compound; symmetry; theory; remark; alloy formation enthalpy from the C2/m parent compounds Mg5HgO6 and Zn5HgO6 [meV per atom]
monoclinic Mg2Zn3HgO6 (magnesium zinc mercury oxide); C2; PBEsol+D3(BJ); doubtful: the cell and its end members may not have kept one structure; -3.385